Calculated properties

r2SCAN run on La₃FeBi (R3m), (0001) biaxial strain, ε = -2% finished: calculated energy gap = 0.00 eV
HSE06 run on K₂CaPbO₄ (P2/m) (remark: doubtful: the k-points may have missed a band edge, or a crossing of bands) finished: calculated energy gap = 2.67 eV
HSE06 run on NiCu₂ (P-3m1), under uniaxial strain of +0.75% in the [11-20] direction finished: calculated energy gap = 0.00 eV
HSE06 run on RuRhPt4Al6 (I4/mmm) finished: calculated energy gap = 0.00 eV
DD-RSH-CAM run on Ca2NH (R3m) finished: calculated energy gap = 3.57 eV
RS-DDH run on Ca4LaB3O10 (Cm), at 5 GPa finished: calculated energy gap = 7.71 eV
HSE06 run on Ag₃AuCu₂Sn₂ (Amm2) finished: calculated energy gap = 0.00 eV
HSE12s run on NbVSe5 (C2) finished: calculated energy gap = 0.00 eV
GW (G₀W₀@PBE) run on 2H-WSe2 (P63/mmc) finished: calculated energy gap = 1.53 eV; vs measured: band gap = 1.2 eV (indirect)
HISS run on MgZr2N (R-3m) finished: calculated energy gap = 0.00 eV
HSE06+D3(BJ) run on Ge₃Ga₃Sb₃SeS₂ (P31m), +2% strain along [11-20], no Poisson relaxation finished: calculated energy gap = 0.71 eV
r2SCAN run on CsInRuH₆ (P312) finished: calculated energy gap = 2.46 eV
HSE06 run on CaAu₂GaGe (I4mm), cell parameters taken from CaRh₂GaGe finished: calculated energy gap = 0.00 eV
HSE06 run on CsNaOsO₄ (I-4), biaxially strained by -1.5% in the (100) plane, cell otherwise fixed finished: calculated energy gap = 2.56 eV
HSE12s run on Au₃AsTe₄ (I-42m), cell parameters taken from Cu₃AsTe₄ finished: calculated energy gap = 0.00 eV
PBEsol+DMFT run on KMnTe₂ (I-4m2) finished: calculated energy gap = 0.00 eV